Simulation summary

r²SCAN+rVV10 gives a cubic BAs(110)/orthorhombic Ag3PS4(100) stack, fit 2 a W_sep of 0.673 J m⁻², a minimum distance across the interface d_min of 1.95 Å and an interfacial dipole energy of 0.260 eV.

r²SCAN+rVV10 gives a trigonal NiTe2(0001)/hexagonal Ru(10-10) stack a W_sep of 2.63 J m⁻², a minimum distance across the interface d_min of 2.51 Å and a contact potential difference Φ(NiTe2) − Φ(Ru) of -0.188 eV.

r²SCAN+rVV10 with HSE06 band edges gives trigonal Tm2O2S(0001) with an orthorhombic Si2N2O(010) overlayer, fit 3 (remark: 4f levels left out) a VBO (Si2N2O relative to Tm2O2S) of -0.0210 eV and a CBO (Si2N2O relative to Tm2O2S) of 2.50 eV.

r²SCAN+rVV10 predicts that an orthorhombic Ag3Sn(001)/orthorhombic ScAlN2(100) [wurtzite (11-20)] stack has a minimum distance across the interface d_min of 2.22 Å and an interfacial dipole energy of 2.11 eV.